We ran r²SCAN on K4Na2TeO6 (P21/c) and found that its energy of formation is -1.60 eV per atom.
We ran r2SCAN+rVV10 on scandium chromite (No. 161) and found that its energy of formation is -3.17 eV per atom.
We ran r²SCAN on Ta2VC2 (R3m) and found that its energy of formation is -0.63 eV per atom.
We ran r²SCAN on AlNi4La (No. 65) and found that its energy of formation is -0.42 eV per atom. In the lab, AlNi4La (P6/mmm) shows a formation enthalpy of -246.8 kJ/mol (298 K).